Within r²SCAN, an O atom (bonded to 1 Ga and 3 Zn; 3.89 Å from the defect) at an O vacancy (charge +2; the missing O was bonded to 2 In and 1 Zn; nearest metals In at 2.2 Å, Zn at 2.5 Å, Ga at 2.9 Å, In at 3.4 Å and Zn at 3.5 Å) in amorphous InGaZnO4 (cooled at 3 K/ps) (remark: not checked against measurements; a learned potential made the glass; without the cell's charged background, about 0.2 eV higher per unit of positive charge; with the core hole its sign may differ) is found to have an initial-state O 1s binding-energy shift (relative to its element's mean in the defect-free film) of 0.33 eV and an initial-state O 1s binding-energy shift (relative to the same atom without the defect) of 0.03 eV.